Within r2SCAN, a Si-on-Ge substitution in Ge2 W1 [I4/mmm] (1/18 substitution) is found to have a cell parameter a of 3.317 angstrom, a lattice parameter c of 8.162 angstrom, a ⟨d$_{NN}$⟩ (dopant site, 10-fold coordination) of 2.694 angstrom and a volume change per atom of -0.618 %.
In substituting for Ge in TaGe2 [P3212] (1 in 18) was studied in r2SCAN, where its cell parameter a equals 4.989 angstrom, its lattice parameter c equals 6.791 angstrom, its ⟨d$_{NN}$⟩ (dopant site, 10-fold coordination) equals 2.853 angstrom and its volume change per atom equals 1.473 %.
Ca2 In1 Zn2 [P4/mbm] was studied in r2SCAN, where its cell parameter a equals 7.660 angstrom and its lattice parameter c equals 4.142 angstrom.
Within HSE06, Be1 Mg1 P4 Sn2 [I$\bar{4}$] is found to have a cell parameter a of 5.591 angstrom, a lattice parameter c of 11.31 angstrom, a crystal density of 3.706 g/cm^3, a mean NN distance of 2.323 angstrom and an average distance from Sn to its 4 nearest neighbors of 2.518 angstrom.
Within PBEsol, a Rh-on-Sc substitution in thortveitite-type Sc$_2$Si$_2$O$_7$ (1/8 substitution) is found to have a cell parameter a of 6.453 angstrom, a lattice parameter b of 8.447 angstrom, a lattice parameter c of 4.689 angstrom, a ⟨d$_{NN}$⟩ (dopant site, 6-fold coordination) of 2.055 angstrom and a volume change per atom of -0.872 %.
Ag3 Al4 Ca2 Mg1 [C222] was studied in PBEsol, where its cell parameter a equals 5.878 angstrom, its lattice parameter b equals 5.884 angstrom and its lattice parameter c equals 11.97 angstrom.
Within r2SCAN, an Ag-on-Zn substitution (site 1 of 3) in Hg1 Te6 Zn5 [R3] (1/10 substitution) is found to have a cell parameter a of 7.556 angstrom, a lattice parameter c of 21.70 angstrom, a ⟨d$_{NN}$⟩ (dopant site, 4-fold coordination) of 2.756 angstrom and a volume change per atom of 0.560 %.
Within r2SCAN, Cu1 Ga1 O6 Sn2 [R3] is found to have a cell parameter a of 5.311 angstrom and a lattice parameter c of 13.88 angstrom.
Within r2SCAN, a Co-on-Cu substitution in Ba2 Cu1 Ir1 O6 [Fm$\bar{3}$m] (1/4 substitution) (remark: doubtful: the run may have ended in a false, metastable or unconverged electronic or spin state) is found to have a cell parameter a of 8.054 angstrom, a ⟨d$_{NN}$⟩ (dopant site, 6-fold coordination) of 2.062 angstrom and a volume change per atom of -0.444 %.
Within r2SCAN, a W-on-Co substitution in D019 MoCo$_3$ [P6$_3$/mmc] (1/18 substitution) is found to have a cell parameter a of 5.099 angstrom, a lattice parameter c of 4.137 angstrom, a ⟨d$_{NN}$⟩ (dopant site, 12-fold coordination) of 2.588 angstrom and a volume change per atom of 2.603 %.
NbMo5Pt2 [P-4m2] was studied in r2SCAN, where its cell parameter a equals 5.011 angstrom and its lattice parameter c equals 5.025 angstrom.
Within PBEsol, a (100)-oriented film of Ba1 In1 Pd1 Sn2 (thickness t ≈ 10 Å (ordered-cell indices)) is found to have a cell parameter a of 4.846 angstrom, a lattice parameter b of 11.24 angstrom, a mean NN distance of 2.831 angstrom and an out-of-plane distance between the outermost atoms of 7.510 angstrom.